Simulation summary

crystal  space group  system  method  remark  result
calcium osmium oxide (CaOsO4)  I41/a  -  AM05  -  largest spin moment on one atom 0.582 μB
strontium gold antimonide (Sr2AuSb)  Fm-3m  -  DFT (LDA)  -  Poisson's ratio (Hill average) 0.264; longitudinal speed of sound in a polycrystal 3.406 km/s; transverse speed of sound in a polycrystal 1.930 km/s; elastic Debye temperature 210.5 K
AgCuPbSe4Zn  I-4  -  PET-OMat-S (machine-learned potential)  -  elastic constant C44 21.29 GPa; Poisson's ratio (Hill average) 0.363; longitudinal speed of sound in a polycrystal 3.356 km/s; transverse speed of sound in a polycrystal 1.555 km/s; elastic Debye temperature 175.5 K
CaGeS4Zn  I-4  -  DFT-PBEsol  -  elastic constant C13 30.37 GPa; elastic constant C33 44.37 GPa; elastic constant C44 24.69 GPa; Poisson's ratio (Hill average) 0.271; longitudinal speed of sound in a polycrystal 4.463 km/s; transverse speed of sound in a polycrystal 2.500 km/s
BrF3PdRbTl  Pm  ε_biax = +2% in the (001) plane  GW (G0W0 from HSE06)  -  calculated smallest direct gap 4.942 eV
Ta2MoN3  R32  -  DFT-PBEsol  without LO-TO splitting  top optical phonon 576 cm⁻¹
Ni-Au-Cu compound Ni2AuCu  Cmmm  -  WC  -  density of states within about 0.2 eV of the Fermi level 1.254 states/eV per atom; spin polarisation near the Fermi level -53.68 %; largest spin moment on one atom 0.302 μB
Cs4ZnP2  R-3m  -  DFT-r2SCAN  -  lowest optical phonon at the zone centre (negative if imaginary) 32.62 cm⁻¹; mean electronic relative permittivity 4.609; long-wavelength refractive index (mean over directions) 2.147